DFT results

According to PET-OMat-S (machine-learned potential), the (001) surface of rutile VO2 [P42/mnm] (5.4 Å film) has a surface energy σ of 1.23 J/m².

At the DFT (PBE) level, a bismuth substitutional on tellurium in a sheet of Hf₃S₅Te (1 in every 4 substituted) (remark: doubtful) shows a work function Φ of 5.27 eV.

At the DFT (PBEsol) level, a neutral aluminum vacancy (site 5 of 6) in ordered AlAs₀.₅Sb₀.₅ [No. 1] (24-atom cell, μ_i = μ_i(pure element)) shows a formation energy E_f of 2.63 eV.

At the PET-OMAD-S (machine-learned potential) level, ordered Ta₀.₅Nb₀.₅N [No. 164] (remark: without LO-TO splitting) shows a maximum zone-center phonon frequency (no LO-TO splitting) of 518 cm^-1.

According to DFT (PBE), the (110) surface of chalcopyrite CuGaSe2 [I-42d] (5.9 Å film) has a CBM depth below vacuum of 4.67 eV. As measured, CuGaSe2 (I-42d) has an electron affinity of 4 eV.

At the DFT-LDA level, the (11-20) surface of InGaNAs [R3m] (7.4 Å film) shows a surface energy σ of 0.76 J/m².

At the DFT (PBE) level, the (100) facet of Ni₂MnGa [No. 139] (thickness t = 7.6 Å) shows a work function Φ of 4.42 eV.

At the DFT (PBE) level, the (010) facet of Si₄C₃Ge [No. 8] (thickness t = 4.8 Å) shows a work function Φ of 4.96 eV.